- Ru4Si3 [Pnma]: r2SCAN heat of formation -0.56 eV atom⁻¹